Simulation summary

## C₁₈H₁₈O₆Zn [No. 5]
r²SCAN+rVV10 results
conduction-band effective mass: 5.20 m_0

## IrRu₃ [No. 59]
DFT (r2SCAN) results
Re(ε) at 633 nm: 9.9
imaginary dielectric function ε2(633 nm): 48

## Ge₄Mn₄Sc₃ [No. 71]
DFT (r2SCAN) results
atomic volume: 17.1 Å³/atom

## LaYIn [I4mm]
DFT (r2SCAN) results
electronic density of states at the Fermi level N(EF): 0.58 per eV per atom